First-principles data

| Compound | Space group | Case | Functional | Remark | Result | expt. |
|---|---|---|---|---|---|---|
| SrF2 | Pnma, No. 62 | - | DFT-PBEsol | - | formation energy from the elements -3.9 eV/atom | SrF2 (Fm-3m): formation enthalpy = -289 kcal/mol (298 K) |
| PtNiCuAl3 | R3m, No. 160 | iron substitutional on nickel (Fe_{Ni}), 1 out of 4 | optB86b-vdW | doubtful: it includes the strain energy of another functional's geometry | substitutional energy 0.6 eV | - |